| Compound | Space group | Functional | Result |
|---|---|---|---|
| Mn$_2$Ir$_6$B | Fm$\bar{3}$m | r²SCAN | shear modulus μ 126 GPa; modulus of elasticity 327 GPa; Poisson's ratio 0.30; D$_{calc}$ 17.3 g/cm^3; K 270 GPa; universal anisotropy 0.00 |
| TiCoPd | C2/m | r²SCAN | elastic stiffness constant C$_{44}$ 92.5 GPa; elastic stiffness constant C$_{55}$ 68.0 GPa; elastic stiffness constant C$_{66}$ 81.9 GPa; elastic stiffness constant C$_{15}$ -5.8 GPa; elastic stiffness constant C$_{25}$ -8.7 GPa; elastic stiffness constant C$_{35}$ 27.1 GPa |